Calculated properties

With r²SCAN+rVV10, we obtain for Ba$_2$SiSe$_4$ [P2$_1$/m] a theoretical bandgap energy of 2.77 eV.